Simulation summary

FeCuC5N6O (I4mm), ε_biax = +1.6% in the (110) plane, all other strains zero by MS1 => total magnetic moment per atom 0.07 μB/atom
Ta3Zr2CN4 (P3m1) by r2SCAN meta-GGA => cell volume per atom 11.5 Å³ per atom
La2CoCrO6 (R-3) by SevenNet-l3i5 (machine-learned potential) (remark: without LO-TO splitting) => maximum zone-center phonon frequency (no LO-TO splitting) 502 cm⁻¹
BaAu3Ni2 (P6/mmm) by r2SCAN meta-GGA => electronic density of states near the Fermi level (within about 0.2 eV) 0.584 states/eV per atom, VRH shear modulus G 40.38 GPa, VRH-averaged elastic modulus E 107.7 GPa, elastic constant C11 139.1 GPa, elastic constant C12 77.95 GPa, elastic constant C13 91.58 GPa
ε-FeSi (P213) by PBEsol+DMFT => maximum PM-phase persistent d-shell moment 0.287 μ_B, instantaneous d-shell moment (maximum over sites) 1.623 μ_B
Cd3HgS2Se2 (R3m) by DFT (PBEsol) => formation energy from the elements -0.47 eV per atom
C5H11NO2 (P21/c), at 4 GPa by DFT-LDA (remark: doubtful) => electron effective mass m* 3.28 m₀
Ba4CoNi3Ga8 (Cm) by HSE06 hybrid DFT => electronic density of states near the Fermi level (within about 0.4 eV) 0.480 states/eV per atom